Simulation summary

Calculations on WSb2 in C2/m with WC yield a density of states within about 0.4 eV of the Fermi energy of 0.467 states/eV per atom.